{"compound": "tetragonal SrZrO3", "space_group": "I4/mcm, No. 140", "system": "uniaxial strain ∥ [110]: -3%", "method": "DFT-r2SCAN", "me* [mₑ]": 0.72}
{"compound": "NiCoPt6", "space_group": "P4mm, No. 99", "method": "SevenNet-l3i5 (machine-learned potential)", "remark": "not the ground state", "Hill-averaged shear modulus GH [GPa]": 78.83, "Hill-averaged Young's modulus [GPa]": 213.0, "maximum phonon frequency at Γ (simulation cell) [cm-1]": 180.5, "Poisson's ratio νH in the Hill approximation": 0.351, "longitudinal sound speed in the polycrystalline material [km/s]": 4.335, "polycrystalline shear wave velocity [km/s]": 2.078}
{"compound": "TiSi", "space_group": "Cmmm, No. 65", "system": "ε_biax = -4.5% in the (001) plane", "method": "DFT-PBE", "volume per atom [Å³/atom]": 13.8}
{"compound": "AlInO3", "space_group": "R3c, No. 161", "method": "MACE-MPA-0 (machine-learned potential)", "single-crystal elastic constant C44 [GPa]": 84.40}